aqueous cleavage of the Si-Si bond of SiF3-SiH2PH2 (a cluster model of phosphorus-doped silicon) by water, associative route in pure H₂O, 3 explicit waters in addition to the reactants | ωB97M-V/SMD//B3LYP-D4 (remark: this method missed its lab check) | Gibbs energy barrier at 25 °C (largest rise from the reactants or any minimum reached first) 90.4 kJ/mol | log10 of the Eyring rate per bond in s⁻¹ (25 °C, in pure water) -3.0